First-principles data

Formula	Space group	Case	Method	Remark	Result
CdMoSr$_{2}$O$_{6}$	Fm$\bar{3}$m	on the lattice of Sr2UCdO6	GGA-PBEsol	doubtful	hole mass (harmonic mean over directions) 1.677 m_e
Al$_{3}$In$_{2}$As$_{3}$Sb$_{2}$	Imm2	-	r²SCAN	-	volume 27.5 Å³/atom
Ga$_{4}$Au$_{3}$ZnMg$_{2}$Sr$_{2}$	Cm	-	r2SCAN+rVV10	doubtful	density of states within about 0.4 eV of the Fermi level 0.321 states/eV per atom
Ni$_{5}$Pt$_{4}$	I4/mmm	-	GGA-PBEsol	-	net magnetic moment 0.49 μB/atom